Task: estimate the optB86b-vdW result for a bilayer of SnSSe (S-Sn-Se from the bottom) on HfSe2 in AbC BcA stacking (sites lettered from the bottom, anions in capitals, strained to a common lattice) (remark: not checked against measurements; sensitive to the choice of valence shells).
Answer: stacking energy relative to AbC AbC 23.14 meV per unit cell and interlayer distance between facing atomic planes 3.071 Å

Q: What does optB86b-vdW give for ZrS2 under PtSSe (Se-Pt-S from the bottom), AbC CaB-stacked bilayer (sites lettered from the bottom, anions in capitals, strained to a common lattice) (remark: not checked against measurements; sensitive to the choice of valence shells)?
A: The stacking energy relative to AbC AbC is 89.34 meV per unit cell and the interlayer distance between facing atomic planes is 3.573 Å.

Q: What does HSE06-D3(BJ) on r2SCAN+rVV10 geometries give for a parallel bilayer of CdI2-type ZnCl2 in AbC CaB stacking (sites lettered from the bottom, anions in capitals) (remark: not checked against measurements; sensitive to the layer spacing, which this method didn't relax)?
A: The stacking energy relative to AbC AbC is 51.20 meV per unit cell.

Task: estimate the r2SCAN+rVV10 result for a parallel bilayer of MgI2 with its upper layer shifted 5/6 of the cell's long diagonal from AbC CaB stacking (sites lettered from the bottom, anions in capitals, AbC AbC is at 1/3) (remark: not checked against measurements).
Answer: stacking energy relative to AbC AbC 40.93 meV per unit cell and interlayer distance between facing atomic planes 3.995 Å

Q: What does rev-vdW-DF2 give for a parallel bilayer of CdI2-type ZnCl2 on PtS2 in AbC CaB stacking (sites lettered from the bottom, anions in capitals, strained to a common lattice) (remark: not checked against measurements)?
A: The stacking energy relative to AbC AbC is 59.39 meV per unit cell, the interlayer distance between facing atomic planes is 3.648 Å and the electrostatic potential offset between vacuum plateaus (top minus bottom) is 81.4 mV.

Q: What does LDA give for a parallel bilayer of CdI2-type CaCl2 midway between AbC AbC and AbC BcA stacking (sites lettered from the bottom, anions in capitals) (remark: not checked against measurements)?
A: The stacking energy relative to AbC AbC is 8.88 meV per unit cell and the interlayer distance between facing atomic planes is 2.935 Å.

Q: What does r2SCAN+rVV10 give for ZrSSe over ZrSe2 (S, Zr and Se planes from the bottom up) at the AbC AbC/AbC BcA midpoint stacking (sites lettered from the bottom, anions in capitals, strained to a common lattice) (remark: not checked against measurements)?
A: The stacking energy relative to AbC AbC is 25.52 meV per unit cell, the interlayer distance between facing atomic planes is 3.199 Å and the electrostatic potential offset between vacuum plateaus (top minus bottom) is -87.7 mV.

Task: estimate the HSE06-D3(BJ) on r2SCAN+rVV10 geometries result for PtSSe over HfS2 (S, Pt and Se planes from the bottom up) at the AbC AbC/AbC BcA midpoint stacking (sites lettered from the bottom, anions in capitals, strained to a common lattice) (remark: not checked against measurements; sensitive to the layer spacing, which this method didn't relax).
Answer: stacking energy relative to AbC AbC 46.63 meV per unit cell

Task: estimate the r2SCAN+rVV10 result for a parallel bilayer of CdBr2 with its upper layer shifted 7/12 of the cell's long diagonal from AbC CaB stacking (sites lettered from the bottom, anions in capitals, AbC AbC is at 1/3) (remark: not checked against measurements).
Answer: stacking energy relative to AbC AbC 7.54 meV per unit cell and interlayer distance between facing atomic planes 3.264 Å